Simulation summary

With r2SCAN on r2SCAN+rVV10 geometries, we obtain for reacted AlCl (turned into AlClHO (with OH from the slab, on O and Si)) on α-cristobalite SiO2(101) with 4.9 Q³ silanols/nm² (surface coverage 0.61 nm⁻²) (remark: other products may be lower) a vacuum level with the adsorbate relative to that of the adsorbate-free surface of 0.01 eV.